| Compound | Symmetry | Case | Method | Calculated band gap [eV] | observed |
|---|---|---|---|---|---|
| Mg<sub>2</sub>Cd<sub>2</sub>SeTe<sub>3</sub> | Fmm2, no. 42 | under biaxial strain of +1.6% in the (001) plane | GLLB-SC | 2.58 | - |
| SnCuO<sub>2</sub> | P4mm, no. 99 | - | revPBE+D3 | 0.00 | - |
| B1 magnesium telluride | - | - | GW (G₀W₀@PBE) | 1.22 | MgTe (phase not stated): band gap = 3.49 eV |
| Hf2ZrSnS8 | I-42m | - | AM05 | 0.97 | - |
| InBN<sub>2</sub> | P3m1, no. 156 | - | HSE06 | 1.90 | - |
| In<sub>3</sub>GaSe<sub>4</sub> | P3m1, no. 156 | - | PBE0@PBE | 1.67 | - |
| Hf<sub>3</sub>ZrO<sub>8</sub> | P-4m2, no. 115 | - | HSE06@PBE | 6.38 | - |
| GaBP<sub>2</sub> | R3m, no. 160 | - | HSE06@PBE | 1.17 | - |